Computed values

According to PET-OMat-S (machine-learned potential), a 2D form of HfTiS4 (biaxially strained in plane by +3%) has an E(ε) − E(0) of 17.88 meV atom⁻¹ and an average in-plane stress σ_2D (+ tensile, − compressive) of 2.470 N/m.
At the MACE-MPA-0 (machine-learned potential) level, TaWIr3Cu (R3m, no. 160) shows an enthalpy of formation of 0.01 eV atom⁻¹.
According to r²SCAN, Hf6ZrN7 (C2/m, no. 12) (under biaxial strain of +2.4% in the (001) plane, other dimensions fixed) has a mean nearest-neighbour distance of 2.260 angstrom, a minimum first-shell distance around Hf of 2.231 angstrom and a maximum first-shell Hf–neighbour separation r_max of 2.322 angstrom.
According to GGA-PBE, LaLuSc2O6 (Pm) (remark: doubtful: it includes the strain energy of another functional's geometry) has an enthalpy of formation of -3.36 eV atom⁻¹.
According to GGA-PBE, NbMo (Cmmm, no. 65) has a volume per atom of 16.7 Å³/atom.
According to GGA-PBEsol, RuZrMo4N6 (P3m1) (+2% uniaxial strain along [1-100]) has a DOS near E_F (about ±0.4 eV) of 0.553 states/eV per atom.
According to GW (G0W0 from PBE), α-beryllium chloride has a calculated smallest direct gap of 9.404 eV.
According to GGA-PBE, M'-lutetium tantalate (P2/c, no. 13) (+2% strain along [010], no Poisson relaxation) has a calculated band-gap energy of 4.14 eV.
At the GGA-PBEsol level, LiNbO3 (C2/m) shows a minimum first-shell distance around Li of 2.043 angstrom and a maximum first-shell Li–neighbour separation r_max of 2.074 angstrom.
At the GGA-PBE level, YSc4N5 (C2/m, no. 12) (under biaxial strain of -4.5% in the (010) plane, other dimensions fixed) shows a mean nearest-neighbour distance of 2.167 angstrom, a minimum first-shell distance around Y of 2.262 angstrom and a maximum first-shell Y–neighbour separation r_max of 2.309 angstrom.
At the r²SCAN level, Zn2SSe (P3m1, no. 156) shows a direction-averaged hole mass m_h (harmonic mean) of 0.381 m0.
At the GGA-PBE level, Zn2SnGeO6 (R3, no. 146) shows a volume per atom of 10.8 Å³/atom.